{"formula": "triclinic Mo2 S10 Sn2 W1", "sg": "P1", "case": "Sn-site Bi, 1 of 4 replaced", "xc": "rVV10", "computed energy gap between occupied and unoccupied states [eV]": 0.000}
{"formula": "Cs2O8IBr", "sg": "I-4m2", "xc": "MACE-MPA-0 (machine-learned potential)", "ΔHf [eV atom⁻¹]": -0.77}
{"formula": "rhombohedral Fe1 Mg2 O6 Ta1", "sg": "R3", "case": "O-site Cl (site 1 of 2), 4.17% Cl-doped", "xc": "r2SCAN+rVV10", "remark": "not the ground state", "total spin magnetic moment of the cell [Bohr magnetons]": 19, "largest on-site spin moment [Bohr magnetons]": 3.952}
{"formula": "YZnSn", "sg": "P63/mmc", "case": "As substituting for Sn, 1 in 12", "xc": "PBEsol", "DOS within ~0.4 eV of EF [states/eV per atom]": 0.242}
{"formula": "CeFe2P2", "sg": "I4/mmm", "case": "(100) surface, 5.7 Å film", "xc": "HSE06", "WF [eV]": 4.14}
{"formula": "PbHfO3", "sg": "C2/m", "case": "(110) surface, 7.5 Å film", "xc": "rev-vdW-DF2", "remark": "doubtful: it includes the strain energy of another functional's geometry", "surface energy γ [J m-2]": 0.74}
{"formula": "kesterite copper zinc germanium sulfide", "sg": "I-4", "case": "Ge-site Pt, 1 of 4 replaced", "xc": "r2SCAN", "a-axis length [Å]": 5.344, "c [Å]": 10.38, "average bond length at the dopant site (4 nearest neighbors) [Å]": 2.311, "per-atom volume change ΔV/V0 [%]": 0.000}
{"formula": "tetragonal Pt4 Sc5 Zn1", "sg": "P4/mmm", "case": "(1 0 1)-oriented surface, film thickness 13.0 Å", "xc": "r2SCAN", "surface energy γ [J m-2]": 1.85}
{"formula": "rhombohedral In3 Pd4", "sg": "R-3", "case": "In-site Ag, 1 of 12 replaced", "xc": "BEEF-vdW", "DOS within ~0.4 eV of EF [states/eV per atom]": 0.392}
{"formula": "Ca2Ga2O5", "sg": "Ima2", "case": "Hf substituting for Ga (4-fold site), 1 in 8", "xc": "r2SCAN+SOC", "remark": "doubtful: it includes the strain energy of another functional's geometry", "ΔE_sub [eV]": -1.27}
{"formula": "rhombohedral Co2 Ni2 Pt1", "sg": "R-3m", "case": "(10-11)-oriented surface, film thickness 6.7 Å", "xc": "LDA", "DOS within ~0.2 eV of EF [states/eV per atom]": 1.485, "spin polarisation near the Fermi level [%]": -71.64, "largest on-site spin moment [Bohr magnetons]": 1.933}
{"formula": "tetragonal Nb1 Pd6 Zn1", "sg": "P4/mmm", "xc": "PBEsol", "mean atomic volume [A^3/atom]": 14.6}
{"formula": "rhombohedral Sn1 Y4 Zn3", "sg": "R-3m", "xc": "HSE06", "DOS within ~0.2 eV of EF [states/eV per atom]": 0.505}
{"formula": "orthorhombic BaMnF4 (barium manganese fluoride)", "sg": "Cmc2_1", "case": "(0 1 0)-oriented surface, film thickness 15.1 Å", "xc": "HSEsol", "remark": "not the ground state; doubtful: it includes the strain energy of another functional's geometry", "surface energy γ [J m-2]": 0.33}
{"formula": "tetragonal ordered Ga0.2Al0.8P0.4As0.6", "sg": "I-4m2", "case": "(1 0 0)-oriented surface, film thickness 5.9 Å", "xc": "HSE06", "surface energy γ [J m-2]": 0.91}
{"formula": "cubic Co1 Mg1 Ru1 Si1", "sg": "F-43m", "xc": "HISS", "computed band gap Eg [eV]": 0.00}
{"formula": "NbRuCoAg", "sg": "Pmmm", "xc": "r2SCAN", "DOS within ~0.4 eV of EF [states/eV per atom]": 0.556, "spin polarisation near the Fermi level [%]": -16.06, "largest on-site spin moment [Bohr magnetons]": 1.493}
{"formula": "cubic ordered Cs0.5Rb0.5NbN2", "sg": "F-43m", "xc": "r2SCAN", "effective mass of electrons [mₑ]": 0.36}
{"formula": "rhombohedral Nd1 O2 Rb1", "sg": "R-3m", "xc": "PBEsol", "computed band gap Eg [eV]": 0.00}
{"formula": "cubic Nb1 Ni1 Sn1", "sg": "F-43m", "case": "(1 1 0)-oriented surface, film thickness 8.4 Å", "xc": "mBEEF", "computed band gap Eg [eV]": 0.00}
{"formula": "TaNbAu4", "sg": "Cmmm", "xc": "r2SCAN", "mean nearest-neighbour (NN) distance of tantalum for a coordination number of 14 [Å]": 2.977}
{"formula": "SrSeO4", "sg": "Cmcm", "xc": "MACE-MPA-0 (machine-learned potential)", "ΔHf [eV atom⁻¹]": -1.86, "experiment": "SrSeO4 (P21/c): formation enthalpy -1142.6 kJ/mol (298 K)"}
{"formula": "AgInTe2", "sg": "I-42d", "case": "Bi substituting for In, 1 in 10", "xc": "mBEEF", "remark": "doubtful: it includes the strain energy of another functional's geometry", "ΔE_sub [eV]": 1.16}
{"formula": "In2Te", "case": "(100) film, about 9 Å thick, with Au for the outermost In", "xc": "SOGGA", "DOS within ~0.2 eV of EF [states/eV per atom]": 0.553}